DFT results

1. amorphous InGaZnO4 with a low mass density of 4.75 g cm⁻³, Ga atom (neighbours O at 1.81, 1.83 and 1.91 Å; H at 1.64 Å; nearest metal In at 3.14 Å; 1.64 Å from the defect) at an O vacancy holding two H (charge +2; as one H on metal and a hydroxyl; the missing O was bonded to 2 In and 1 Ga; nearest metals Ga at 1.7 Å, In at 2.0 Å, In at 2.4 Å, Ga at 3.3 Å and Zn at 3.8 Å): LAK ΔSCF on r2SCAN geometries (remark: not checked against measurements; a learned potential made the glass; without the cell's charged background, about 0.2 eV higher per unit of positive charge) gallium 2p core-level binding energy minus its mean value in the film without defects 0.47 eV
2. amorphous Ga2O3 (a-Ga2O3), Ga atom (with a share of the trapped electrons; neighbours O at 1.85, 1.90 and 1.90 Å; nearest metal Ga at 2.58 Å; 1.67 Å from the defect) at an O vacancy (charge 0; the missing O was bonded to 3 Ga; nearest metals Ga at 1.5 Å, Ga at 1.7 Å, Ga at 2.2 Å, Ga at 3.3 Å and Ga at 3.5 Å): r2SCAN ΔSCF (remark: not checked against measurements; a learned potential made the glass) gallium 2p core-level binding energy minus its mean value in the film without defects -0.20 eV